[PBEsol] AuPd3 (Pm-3m, no. 221), cell parameters taken from AuCu3 (remark: without LO-TO splitting): highest phonon wavenumber at q = 0 (without LO–TO splitting) = 305 cm-1
[PBE] CaSnZr2O6 (P4/mmm, no. 123): electron band mass = 0.72 m_0
[r²SCAN] NiCO3 (R-3c), +1% uniaxial strain along [11-20] (remark: doubtful): electron band mass = 4.51 m_0
[GFN1-xTB (tight binding)] zinc-blende aluminium phosphide: relative energy vs. the wurtzite polymorph = -4.78 meV atom⁻¹